First-principles data

TPSS gives Nb$_2$TiRuO$_8$ (P2/m, #10) a density of states N(E) averaged over approximately E$_F$ ± 0.4 eV of 0.334 states/eV per atom, an electron spin polarization in an energy window around E$_F$ of -21.52 % and a largest on-site spin moment of 0.486 Bohr magnetons.

PBE predicts that Cs2AuAsI6 (P4/mmm) (P4/mmm order with 33% unlike pairs) has a theoretical bandgap of 0.00 eV.

HSE06@PBE gives KSrHfBiO6 (F-43m) (+2.25% biaxial strain in the (001) plane) a theoretical bandgap of 2.92 eV.

PBE predicts that M'-yttrium orthotantalate (biaxially strained by -1.5% in the (001) plane) has a conduction-band effective mass of 1.79 m₀.

PBE predicts that HfZrO4 (P-4m2) (-0.8% uniaxial strain along [110]) has a theoretical bandgap of 4.27 eV.

r2SCAN gives MoSn3S8 (R-3m) (remark: doubtful: it includes the strain energy of another functional's geometry) an E$_f$ of -0.47 eV/atom.

PET-OMat-S (machine-learned potential) predicts that MnZnS$_2$ (Cm, #8) (biaxially strained by +1% in the (001) plane) has an atomic volume of 21.4 Å3/atom.

rSCAN predicts that CrCo$_2$ (I4/mmm, #139) (remark: doubtful: it includes the strain energy of another functional's geometry) has an E$_f$ of 0.36 eV/atom.

MACE-MPA-0 (machine-learned potential) predicts that WMoN$_2$ (P3m1, #156) (+2.25% uniaxial deformation along [0001]) has an atomic volume of 12.0 Å3/atom.

PET-OMAD-S (machine-learned potential) gives delafossite PtCoO$_2$ (biaxially strained by -0.75% in the (11-20) plane) an E$_{strain}$ of 1.982 meV per atom and an avg. in-plane stress (+ = tension) of -4.200 GPa.

HSE06+D3(BJ)-ATM gives Y$_2$Ga$_2$AlInN$_6$ (P1, #1) (P1 chemical order, 57% hetero-pairs) a theoretical bandgap of 3.22 eV.

r2SCAN+rVV10 gives cubic lanthanum aluminium oxide (Pm-3m, #221) (biaxially strained by +1.6% in the (001) plane) an E$_{strain}$ of 6.309 meV per atom and an avg. in-plane stress (+ = tension) of 6.106 GPa.